DFT results

a parallel bilayer of WSe2 sliding from AbA BcB to AbA CaC stacking, under a vertical pressure of 2 GPa, sites lettered from the bottom, anions in capitals
functional: r2SCAN+rVV10
remark: not checked against measurements
monolayer 2D elastic constant C11: 132.2 N/m
monolayer 2D elastic constant C12: 25.9 N/m